First-principles data

| Crystal | Space group | Case | Method | Adsorption energy E_ads of S at the HSE06 level [eV] |
|---|---|---|---|---|
| BaSr3Te2Se2 | P4/nmm | (001) surface | the study of adsorption in HSE06 (starting from r2SCAN+rVV10's structures) | 0.48 |
| Pd4Pb(0001) surface | R-3m | - | the study of adsorption in HSE06 (starting from r2SCAN's structures) | -0.83 |
| Pt8Ge5As3Se8(001) surface | P1 | - | the study of adsorption in HSE06 (starting from r2SCAN's structures) | -0.26 |